Computed values

According to HSE06+D3, C8H6N2O2S4 in P-1 (at 6 GPa) has a theoretical band gap of 1.30 eV. According to HSE06+D3, C6F8O4 in P-1 has a theoretical smallest direct gap of 4.566 eV.